the reaction AlH3(N(CH3)3)* → AlH3* + N(CH3)3* on Al-terminated RuAl(100) precovered with 2.5 acac per nm² (1.61 nm² cell, acac: acetylacetonate) was studied in harmonic transition-state theory on r²SCAN+rVV10//rev-vdW-DF2 (remark: the same calculation in rev-vdW-DF2 missed its lab check on clean surfaces' barriers; the barrier may be too high, as the path starts above the reactants' lowest state; may be too fast, as any rise to the separated fragments isn't counted), where its log10(k$_{f}$/s⁻¹) at 200 °C equals 4.1, its log10(k$_{f}$/s⁻¹) at 300 °C equals 5.8, its log10(k$_{f}$/s⁻¹) at 400 °C equals 7.0 and its decadic logarithm of the reactive sticking coefficient at 300 °C in the absence of blocking by the layer equals 0.0.
Rh(Me-amd)(CO)$_{2}$(ads) → Rh(CH$_{3}$NC(CH$_{3}$)NCH$_{2}$)(CO)$_{2}$(ads) + H(ads) on the Rh(111) surface precovered with 10.2 Si atoms per nm² (1.57 nm² cell, Me-amd: N,N'-dimethylacetamidinate) was studied in harmonic transition-state theory on optB88-vdW//rev-vdW-DF2 (remark: the same calculation in rev-vdW-DF2 missed its lab check on clean surfaces' barriers; the surface itself rearranges; may be too fast, as any rise to the separated fragments isn't counted), where its log10(k$_{f}$/s⁻¹) at 200 °C equals -0.5, its log10(k$_{f}$/s⁻¹) at 300 °C equals 1.8 and its log10(k$_{f}$/s⁻¹) at 400 °C equals 3.5.
Within harmonic transition-state theory on optB88-vdW//rev-vdW-DF2, the surface step H$_{2}$* → 2 H* over Al-terminated Al$_{3}$Ta(110) carrying 15.8 Ta per nm² (1.4 nm² cell) (remark: the same calculation in rev-vdW-DF2 missed its lab check on clean surfaces' barriers; an adsorbed state may be short-lived; it may split as it lands) is found to have a log10(k$_{f}$/s⁻¹) at 200 °C of 12.6, a log10(k$_{f}$/s⁻¹) at 300 °C of 12.6 and a log10(k$_{f}$/s⁻¹) at 400 °C of 12.5.
Within harmonic transition-state theory on optB88-vdW//rev-vdW-DF2, the reaction IrCp(CO)* → Ir(Cp)* + CO* on Ir(211) (remark: the same calculation in rev-vdW-DF2 missed its lab check on barriers; an adsorbate's ring lies on the surface, and has nearly left its metal) is found to have a log10(k$_{f}$/s⁻¹) at 200 °C of 7.2, a log10(k$_{f}$/s⁻¹) at 300 °C of 8.3 and a log10(k$_{f}$/s⁻¹) at 400 °C of 9.0.